Calculated properties

Task: estimate the PET-OMat-S+D3(BJ) (machine-learned potential) result for the neutral bromine vacancy (V_Br) in Br2Cl4Cs2Zr (C2/m) (36-atom cell, chemical potentials of the pure elements).
Answer: energy of formation 2.9 eV

Task: estimate the DFT (PBEsol) result for the (1 1 0) surface plane of CoGaIrSc (F-43m) (slab thickness = 8.6 Å).
Answer: surface energy σ 1.9 J m⁻²

Q: What does PET-OMat-S (machine-learned potential) give for CoV11 (Immm)?
A: The enthalpy of formation is -0.1 eV/atom.

Task: estimate the DFT (PBEsol) result for cadmium on the indium site (Cd_In) in Hf2InPd3 (P-3m1) (substitution level 1/6).
Answer: ΔE_sub 0.3 eV

Task: estimate the DFT-LDA result for Au substituting for In in corundum-type In2O3 (R-3c) (6.25% Au) (remark: doubtful: the k-mesh, or the interpolation on it, may be too coarse).
Answer: net μ_spin per cell 1.925 μ_B and maximum spin magnetic moment on a single atom 0.790 μ_B

Q: What does PET-OMat-S (machine-learned potential) give for sulfur on the phosphorus site (S_P) (site 3 of 3) in In7NP6 (Cm) (substitution level 1/12)?
A: The ΔE_sub is -0.6 eV.

Q: What does r2SCAN meta-GGA give for antimony on the selenium site (Sb_Se) (site 2 of 4) in ordered TaW0.5Mo0.5Se4 (P-6m2) (substitution level 1/32) (remark: doubtful: it includes the strain energy of another functional's geometry)?
A: The ΔE_sub is 2.2 eV.

Q: What does HSE06 hybrid DFT give for the (1 1 0) surface plane of rock-salt NZr (Fm-3m) (slab thickness = 9.7 Å) (remark: doubtful: it includes the strain energy of another functional's geometry)?
A: The surface energy σ is 2.7 J m⁻².

Task: estimate the GAM result for tellurium on the antimony site (Te_Sb) (site 5 of 5) in ordered In0.25Al0.75As0.375Sb0.625 (R3m) (substitution level 1/15) (remark: doubtful: it includes the strain energy of another functional's geometry).
Answer: ΔE_sub 0.5 eV

Task: estimate the r2SCAN meta-GGA result for AuGa4Pt3Sr2 (C222).
Answer: density of states within about 0.4 eV of the Fermi energy 0.449 states/eV per atom

Q: What does r²SCAN+D3(BJ) give for a lutetium-on-antimony substitution in Sb2Se2Te (R-3m, no. 166) (1/14 substitution)?
A: The ΔE_sub is -4.0 eV.

Q: What does GAM give for gold on the magnesium site (Au_Mg) (4-fold site) in Ag4Mg6Y (P-6m2) (substitution level 1/18)?
A: The density of states within about 0.4 eV of the Fermi energy is 0.428 states/eV per atom.

Q: What does DFT (PBEsol) give for the (1 1 0) surface plane of CuMgP (F-43m) (slab thickness = 8.2 Å)?
A: The VBM depth below vacuum is 3.5 eV.

Task: estimate the r²SCAN+SOC result for the neutral calcium vacancy (V_Ca) in CaP2Pd2 (P2/m) (30-atom cell, chemical potentials of the pure elements) (remark: doubtful: it includes the strain energy of another functional's geometry).
Answer: energy of formation 3.2 eV

Q: What does SCAN+rVV10 give for Cs3PSeS2 (Cm) (remark: doubtful: it includes the strain energy of another functional's geometry)?
A: The Cs3PS3–Cs3PSe3 mixing energy (R3m endmembers as reference) is 4.362 meV per atom.

Q: What does DFT (PBEsol) give for silicon on the gallium site (Si_Ga) (site 3 of 4) in As6Ga4In3P (Cm) (substitution level 1/12)?
A: The calculated ε(lowest unoccupied) − ε(highest occupied) is 0.000 eV.